{"compound": "lithium zinc nitride Li₆Zn₉N₈", "space_group": "Imm2", "method": "DFT-r2SCAN", "shear elastic modulus [GPa]": 82, "Young's modulus [GPa]": 203}